First-principles data

Bi5Cu4U2 (I4/mmm, #139) by PET-OMat-S (machine-learned potential) (remark: not the ground state; without LO-TO splitting) -> maximum zone-center phonon frequency (no LO-TO splitting) 158 cm^-1
C3LuN6Sc (Cm, #8) by PET-OMat-S (machine-learned potential) (remark: without LO-TO splitting) -> maximum zone-center phonon frequency (no LO-TO splitting) 2105 cm^-1
BaCuSi2 (Cmcm, #63) by PET-OMat-S (machine-learned potential) (remark: without LO-TO splitting) -> maximum zone-center phonon frequency (no LO-TO splitting) 330 cm^-1
Ir8Nb (I4/mmm, #139) by SevenNet-0 (machine-learned potential) (remark: without LO-TO splitting) -> maximum zone-center phonon frequency (no LO-TO splitting) 163 cm^-1
B3Ba2N6NaSr2 (Fmmm, #69) by DFT-PBEsol (remark: without LO-TO splitting) -> maximum zone-center phonon frequency (no LO-TO splitting) 1667 cm^-1
HfInV2 (P4/mmm, #123) by DFT-PBEsol (remark: not the ground state; doubtful; without LO-TO splitting) -> maximum zone-center phonon frequency (no LO-TO splitting) 291 cm^-1
Zr3GeN (Cmcm) by hybrid DFT (HSE06) (remark: without LO-TO splitting) -> maximum zone-center phonon frequency (no LO-TO splitting) 555 cm^-1
H6SnZn (R-3, #148) by PET-MAD-S 1.6 (machine-learned potential) (remark: doubtful; without LO-TO splitting) -> maximum zone-center phonon frequency (no LO-TO splitting) 1737 cm^-1
Al3NiRu (P3m1, #156) by hybrid DFT (HSE06) (remark: without LO-TO splitting) -> maximum zone-center phonon frequency (no LO-TO splitting) 388 cm^-1
Hf3Fe4In (R-3m) by rVV10 (remark: without LO-TO splitting) -> maximum zone-center phonon frequency (no LO-TO splitting) 230 cm^-1
Mn3Ni7PdPt (Fmmm, #69) by PET-OMat-S (machine-learned potential) (remark: without LO-TO splitting) -> maximum zone-center phonon frequency (no LO-TO splitting) 282 cm^-1
Ni9Pd2Pt (P4/mmm, #123) by MACE-MPA-0 (machine-learned potential) (remark: without LO-TO splitting) -> maximum zone-center phonon frequency (no LO-TO splitting) 240 cm^-1
BaBiMgO6Ta (F-43m, #216) by DFT-PBEsol (remark: without LO-TO splitting) -> maximum zone-center phonon frequency (no LO-TO splitting) 818 cm^-1
Hg2PbSe4Zn (R3m, #160) by PET-OMAD-S (machine-learned potential) (remark: without LO-TO splitting) -> maximum zone-center phonon frequency (no LO-TO splitting) 202 cm^-1
Y3PdNiCuAl3 (P-6) by DFT-PBEsol (remark: without LO-TO splitting) -> maximum zone-center phonon frequency (no LO-TO splitting) 288 cm^-1
ordered Mg0.5Hg0.5S0.25Se0.75 (P3m1, #156) by MACE-MPA-0 (machine-learned potential) (remark: without LO-TO splitting) -> maximum zone-center phonon frequency (no LO-TO splitting) 321 cm^-1